In-Ga-Zn oxide (amorphous, 3:1:1 metal atomic ratio), O atom (bonded to 3 In and 1 Ga; to 2 In and 1 Ga without the defect; 3.04 Å from the defect) at an O vacancy holding one H (charge -1; as H on metal; the missing O was bonded to 2 In and 2 Zn; nearest metals Zn at 1.7 Å, Zn at 1.9 Å, In at 2.4 Å, Zn at 2.5 Å and Ga at 3.2 Å) by r²SCAN (remark: not checked against measurements; a learned potential made the glass; it may ionize in a larger cell; metals trap two of the electrons, and in HSE06 such forms are almost never as stable as charge +1; includes a lasting rearrangement of the glass; without the cell's charged background, about 0.2 eV higher per unit of positive charge; with the core hole its sign may differ) => initial-state O 1s binding-energy shift (relative to its element's mean in the defect-free film) -0.12 eV, initial-state O 1s binding-energy shift (relative to the same atom without the defect) 0.09 eV
a-Ga$_2$O$_3$, O atom (bonded to 3 Ga; 3.46 Å from the defect) at interstitial H (charge -1; as H on metal; nearest metals Ga at 1.6 Å, Ga at 1.8 Å, Ga at 3.3 Å, Ga at 3.3 Å and Ga at 3.4 Å) by r²SCAN (remark: not checked against measurements; a learned potential made the glass; usually not the lowest form at this charge; without the cell's charged background, about 0.2 eV higher per unit of positive charge; with the core hole its sign may differ) => initial-state O 1s binding-energy shift (relative to its element's mean in the defect-free film) 0.10 eV, initial-state O 1s binding-energy shift (relative to the same atom without the defect) -0.18 eV
amorphous oxide of Ga and Zn in the atomic ratio 1:2, O atom (bonded to 2 Ga and 1 Zn; 3.29 Å from the defect) at interstitial H (charge +1; as a hydroxyl; nearest metals Ga at 2.5 Å, Zn at 2.5 Å, Zn at 2.8 Å, Ga at 3.0 Å and Zn at 3.3 Å) by r²SCAN (remark: not checked against measurements; a learned potential made the glass; includes a lasting rearrangement of the glass; without the cell's charged background, about 0.2 eV higher per unit of positive charge; with the core hole its sign may differ) => initial-state O 1s binding-energy shift (relative to its element's mean in the defect-free film) 0.19 eV, initial-state O 1s binding-energy shift (relative to the same atom without the defect) 0.09 eV
In-Ga-Zn oxide (amorphous, 3:2:1 metal atomic ratio), O atom (of a hydroxyl; neighbours Ga at 2.04 Å (which has 5 O), Zn at 2.19 Å (5 O), In at 2.21 Å (7 O); H at 0.974 Å; 0.97 Å from the defect) at interstitial H (charge +1; as a hydroxyl; nearest metals Zn at 2.3 Å, Ga at 2.4 Å, In at 2.6 Å, Ga at 3.0 Å and In at 3.0 Å) by r²SCAN (remark: not checked against measurements; a learned potential made the glass; without the cell's charged background, about 0.2 eV higher per unit of positive charge; with the core hole its sign may differ) => initial-state O 1s binding-energy shift (relative to its element's mean in the defect-free film) 0.91 eV, initial-state O 1s binding-energy shift (relative to the same atom without the defect) 1.49 eV
a-InGaZnO$_4$ (cooling rate 3 K/ps), O atom (bonded to 1 In and 3 Zn; 2.54 Å from the defect) at an O vacancy holding two H (charge +2; as one H on metal and a hydroxyl; the missing O was bonded to 2 In and 2 Zn; nearest metals In at 2.1 Å, In at 2.1 Å, Zn at 2.2 Å, Zn at 2.5 Å and Ga at 3.4 Å) by r²SCAN (remark: not checked against measurements; a learned potential made the glass; without the cell's charged background, about 0.2 eV higher per unit of positive charge; with the core hole its sign may differ) => initial-state O 1s binding-energy shift (relative to its element's mean in the defect-free film) 0.55 eV, initial-state O 1s binding-energy shift (relative to the same atom without the defect) 0.89 eV
amorphous oxide of Ga and Zn in the atomic ratio 2:1, O atom (bonded to 3 Ga; 3.08 Å from the defect) at an O vacancy (charge +2; the missing O was bonded to 3 Ga; nearest metals Ga at 2.0 Å, Ga at 2.5 Å, Ga at 3.1 Å, Ga at 3.5 Å and Ga at 3.5 Å) by r²SCAN (remark: not checked against measurements; a learned potential made the glass; without the cell's charged background, about 0.2 eV higher per unit of positive charge; with the core hole its sign may differ) => initial-state O 1s binding-energy shift (relative to its element's mean in the defect-free film) 0.44 eV, initial-state O 1s binding-energy shift (relative to the same atom without the defect) -0.10 eV
amorphous Ga-Zn oxide (Ga:Zn = 1:1), O atom (bonded to 1 Ga and 2 Zn; to 1 Ga and 3 Zn without the defect; 2.81 Å from the defect) at an O vacancy (charge 0; the missing O was bonded to 2 Ga and 1 Zn; nearest metals Zn at 1.4 Å, Ga at 1.7 Å, Ga at 3.0 Å, Ga at 3.1 Å and Ga at 3.4 Å) by r²SCAN (remark: not checked against measurements; a learned potential made the glass; with the core hole its sign may differ) => initial-state O 1s binding-energy shift (relative to its element's mean in the defect-free film) -0.44 eV, initial-state O 1s binding-energy shift (relative to the same atom without the defect) -0.32 eV
amorphous oxide of In and Zn in the atomic ratio 1:1, O atom (bonded to 2 In and 2 Zn; 3.74 Å from the defect) at interstitial H (charge +1; as a hydroxyl; nearest metals Zn at 2.5 Å, Zn at 2.5 Å, Zn at 2.5 Å, In at 2.7 Å and In at 2.8 Å) by r²SCAN (remark: not checked against measurements; a learned potential made the glass; includes a lasting rearrangement of the glass; without the cell's charged background, about 0.2 eV higher per unit of positive charge; with the core hole its sign may differ) => initial-state O 1s binding-energy shift (relative to its element's mean in the defect-free film) 0.08 eV, initial-state O 1s binding-energy shift (relative to the same atom without the defect) 0.21 eV
amorphous oxide of In and Ga in the atomic ratio 2:1, O atom (bonded to 2 In and 1 Ga; 2.02 Å from the defect) at interstitial H (charge +1; as a hydroxyl; nearest metals Ga at 2.6 Å, In at 2.7 Å, In at 2.8 Å, In at 2.8 Å and Ga at 3.1 Å) by r²SCAN (remark: not checked against measurements; a learned potential made the glass; without the cell's charged background, about 0.2 eV higher per unit of positive charge; with the core hole its sign may differ) => initial-state O 1s binding-energy shift (relative to its element's mean in the defect-free film) 0.06 eV, initial-state O 1s binding-energy shift (relative to the same atom without the defect) 0.34 eV
amorphous oxide of Ga and Zn in the atomic ratio 5:1, O atom (bonded to 2 Ga and 1 Zn; 3.69 Å from the defect) at an O vacancy holding two H (charge +2; as one H on metal and a hydroxyl; the missing O was bonded to 3 Ga; nearest metals Ga at 1.8 Å, Ga at 1.8 Å, Ga at 2.5 Å, Ga at 3.3 Å and Ga at 3.4 Å) by r²SCAN (remark: not checked against measurements; a learned potential made the glass; without the cell's charged background, about 0.2 eV higher per unit of positive charge; with the core hole its sign may differ) => initial-state O 1s binding-energy shift (relative to its element's mean in the defect-free film) 0.41 eV, initial-state O 1s binding-energy shift (relative to the same atom without the defect) 0.26 eV